First-principles data

Q: What does HSE06-D3(BJ)//r2SCAN+rVV10 give for the reaction Y-O-H* + Zr(NMe2)4 → Y-O-Zr(NMe2)3* + HNMe2 (next cycle's ligand exchange; following O-H* + YCp3 → O-Y(C5H5)2* + CpH and then O-Y(C5H5)2* + H2O → O-Y(C5H5)(OH)* + CpH and then O-Y(C5H5)(OH)* + H2O → O-Y(OH)2* + CpH; the grafted Y is bonded to three O and one OH of the surface) on hydroxylated α-cristobalite SiO₂(101) (single silanols, 4.9 OH/nm²) (cell area 1.63 nm²) (remark: a surface group had already gained or lost an atom, unlike in the equation; the starting fragment isn't quite the equation's)?
A: The E_LUMO of the reacted slab vs. vacuum (any gas-phase product removed) is -0.88 eV.